Calculated properties

formula  space group  method  result
Zn₂SnSiN₄  Pmn2₁  r²SCAN  NLO coefficient d_powder 1.81 pm/V; d_max for E(2ω) ∥ E(ω) 4.36 pm/V; Miller coefficient 0.018 pm/V
Ba₁₀MnRu₄O₂₀  I4/mmm  r²SCAN+U  square root of the c-axis mean-square displacement (MSD) of O at 298 K 0.090 Å; rms thermal displacement of O atoms normal to the c axis at 298 K 0.088 Å